DFT results

When a neutral C-site vacancy (V_C) (next to 2 Nb and 3 Ta) in hexagonal ordered Ta0.5Nb0.5C (space group P-6m2, #187) (48-atom cell) is calculated with r²SCAN, the density of states N(E) averaged over approximately EF ± 0.4 eV is 0.357 states/eV per atom.
When a neutral Ge-site vacancy (V_Ge) (next to 1 Ge and 3 Sn) in trigonal ordered Sn0.5Ge0.5 (space group P-3m1, #164) (32-atom cell) is calculated with GGA-PBEsol, the density of states N(E) averaged over approximately EF ± 0.4 eV is 0.231 states/eV per atom.
We ran WC on NiP (space group Pbca) and found that its density of states N(E) averaged over approximately EF ± 0.4 eV is 0.371 states/eV per atom.
We ran r2SCAN+rVV10 on a neutral Te-site vacancy (V_Te) in trigonal TaWS3Te (space group P3m1, #156) (24-atom cell) and found that its density of states N(E) averaged over approximately EF ± 0.4 eV is 0.397 states/eV per atom.
When a neutral Mg-on-Sn antisite defect (Mg_Sn) in L12 Mg3Sn (32-atom cell) is calculated with r²SCAN (remark: doubtful), the density of states N(E) averaged over approximately EF ± 0.4 eV is 0.395 states/eV per atom.
When Zr3Ta3Mo2Si4 (space group Amm2) is calculated with SCAN, the density of states N(E) averaged over approximately EF ± 0.4 eV is 0.604 states/eV per atom.
When cubic AgPb (space group Pm-3m, #221) is calculated with DFT-LDA, the density of states N(E) averaged over approximately EF ± 0.4 eV is 0.319 states/eV per atom and the mixing enthalpy (reference states: Pb and Ag, both in space group Im-3m) is 110.8 meV atom⁻¹.
We ran r²SCAN on a Ta atom occupying a W lattice site (Ta_W) (site 2 of 2) in hexagonal tungsten mononitride (space group P63/mmc, #194) (1 in 16) and found that its density of states N(E) averaged over approximately EF ± 0.4 eV is 0.307 states/eV per atom.
When a Br atom occupying a S lattice site (Br_S) (site 1 of 4) in trigonal ordered Ta0.5Nb0.5S2 (space group P-3m1, #164) (12.5% Br) is calculated with PBE+D3(BJ), the density of states N(E) averaged over approximately EF ± 0.4 eV is 0.493 states/eV per atom.
When Mg (space group Fm-3m) is calculated with GGA-PBEsol, the density of states N(E) averaged over approximately EF ± 0.4 eV is 0.467 states/eV per atom.
We ran GGA-PBEsol on a neutral N interstitial (N_i) in rhombohedral Hf2CO (space group R-3m, #166) (28-atom cell) and found that its density of states N(E) averaged over approximately EF ± 0.4 eV is 0.228 states/eV per atom.
We ran PW91 on a neutral Ge vacancy (V_Ge) in diamond-cubic germanium (space group Fd-3m, #227) (54-atom cell) (remark: doubtful) and found that its density of states N(E) averaged over approximately EF ± 0.4 eV is 0.140 states/eV per atom.
When Ag3In (space group P-3m1) is calculated with GGA-PBEsol, the density of states N(E) averaged over approximately EF ± 0.4 eV is 0.281 states/eV per atom.
When a neutral S-site vacancy (V_S) (site 2 of 2) in trigonal GeSSe (space group P3m1, #156) (24-atom cell) is calculated with rev-vdW-DF2, the density of states N(E) averaged over approximately EF ± 0.4 eV is 0.234 states/eV per atom.
When a neutral Li-on-Mn antisite in LiMn2Se4 (space group I41/amd) (28-atom cell) is calculated with GGA-PBE, the density of states N(E) averaged over approximately EF ± 0.4 eV is 0.398 states/eV per atom, the spin polarisation near the Fermi level is 27.37 %, the total spin magnetic moment of the cell is 21.8 μ_B and the maximum local spin moment is 3.375 μ_B.
We ran SCAN on trigonal Ta3NbN4Br4 (space group P3m1, #156) and found that its density of states N(E) averaged over approximately EF ± 0.4 eV is 0.403 states/eV per atom.
We ran GGA-PBEsol on a C atom occupying a N lattice site (C_N) in trigonal In2NAs (space group P3m1, #156) (1 in 9) and found that its density of states N(E) averaged over approximately EF ± 0.4 eV is 0.174 states/eV per atom.
We ran DFT-LDA on a Bi atom occupying a Te lattice site (Bi_Te) (6-fold site) in rhombohedral diindium tritelluride (space group R-3m, #166) (1 in 21) and found that its density of states N(E) averaged over approximately EF ± 0.4 eV is 0.370 states/eV per atom.
When an ultrathin sheet of NbWTe3S is calculated with GGA-PBEsol (remark: doubtful), the density of states N(E) averaged over approximately EF ± 0.4 eV is 0.545 states/eV per atom.
When a neutral Nb-on-Bi antisite defect (Nb_Bi) in cubic Nb6BiSb (space group Pm-3, #200) (32-atom cell) is calculated with r²SCAN, the density of states N(E) averaged over approximately EF ± 0.4 eV is 0.733 states/eV per atom.
We ran rSCAN on trigonal Ga2AlN2As (space group P3m1, #156) and found that its density of states N(E) averaged over approximately EF ± 0.4 eV is 0.124 states/eV per atom.
We ran optB88-vdW on monoclinic ordered TiSi0.5Ge0.5 (space group Pm, #6) and found that its density of states N(E) averaged over approximately EF ± 0.4 eV is 0.571 states/eV per atom.
When a neutral Sc-site vacancy (V_Sc) in NaCl-type scandium monophosphide (32-atom cell) is calculated with r²SCAN, the density of states N(E) averaged over approximately EF ± 0.4 eV is 0.221 states/eV per atom.
We ran GGA-PBE on trigonal HfZrSe2Te2 (space group P3m1, #156) and found that its density of states N(E) averaged over approximately EF ± 0.4 eV is 0.181 states/eV per atom.